Simulation summary

Formula & Space group & System & Method & Remark & Hole mass (harmonic mean over directions) [m_e] \\
\hline
monoclinic barium lanthanum niobium oxide (Ba2LaNbO6) & C2/m & - & DFT (PBE) & doubtful & 2.708 \\
monoclinic In2Al3BN6 & Cm & in the Ga2Al3BN6 lattice & DFT-LDA & doubtful & 1.207 \\
Cd2Zn2SeSTe2 & P3m1 & - & DFT (PBEsol) & - & 0.199 \\
monoclinic HfZr2SiO8 & Pm & - & vdW-DF2 & - & 2.280 \\